zinc-blende GaAs [F-43m], vacancy of As next to interstitial H, charge 0, atom: As with 4 Ga at 2.41 to 2.49 Å, 4.0 Å from the defect
functional: r²SCAN ΔSCF
remark: such values missed their lab check; one k-point can split like atoms by about 0.3 eV
As 3d binding energy shift with respect to the pristine bulk: 0.19 eV
initial-state component of the arsenic 3d XPS chemical shift, referenced to the defect-free host: 0.22 eV
ΔEB(As 3d) due to final-state effects (vs. the pristine host): -0.03 eV

CuAu-I ordered InGaAs2 [P-4m2], vacancy of As next to a vacancy of In, In and Ga in alternate (001) planes (the real alloy is mostly random), charge 0, atom: As with 2 Ga at 2.44 to 2.46 Å and 1 In at 2.60 Å, 2.2 Å from the defect
functional: PBEsol ΔSCF on r²SCAN geometries
remark: such values missed their lab check; one k-point can split like atoms by about 0.3 eV
As 3d binding energy shift with respect to the pristine bulk: -0.54 eV

alpha-quartz SiO2 [P3221, No. 154], As_{Si}, charge -1, atom: As with 4 O at 1.83 to 1.94 Å, part of the defect
functional: HSE06 ΔSCF on r²SCAN geometries
remark: such values missed their lab check
As 3d binding energy minus that of arsenic substituting for silicon in charge state +1: -4.82 eV

diamond cubic Si [Fd-3m, No. 227], F_{i}–As_{Si} pair, charge 0, atom: As with 4 Si at 2.41 to 2.63 Å, part of the defect
functional: r²SCAN ΔSCF
remark: such values missed their lab check; one k-point can split like atoms by about 0.3 eV
As 3d binding energy minus that of arsenic substituting for silicon in charge state +1: -0.73 eV
initial-state As 3d binding-energy shift with respect to the As_Si defect with charge +1: -0.73 eV
final-state contribution to the As 3d core-level shift relative to As on the Si site in charge state +1: 0.00 eV

Al2O3/As-terminated In0.5Ga0.5As(001), As atom (bonded to 2 Ga at 2.40 to 2.50 Å and 2 In at 2.64 to 2.72 Å; 3.2 Å from the defect's centre; 4.0 Å into the In0.5Ga0.5As from the interface) at O on As's site with added H (charge +2; 3.0 Å into the In0.5Ga0.5As from the interface) in a stack
functional: r²SCAN ΔSCF on HSE06 geometries
remark: atoms' shifts narrowly missed their lab check; one small model of the interface; the alloy is an ordered stand-in
EB(As 3d, with defect) − EB(As 3d, same atom without defect): 0.54 eV